DFT results

In3YSb2S6 (Cm, no. 8) by r²SCAN => computed E_gap 1.4 eV
YGa (Cmcm), on the lattice of YSi by LDA => computed E_gap 0.0 eV